Calculated properties

According to r2SCAN, NaAlSe₂ (C2/m, #12) (remark: doubtful) has a hole mass (harmonic mean over directions) of 1.589 m_e.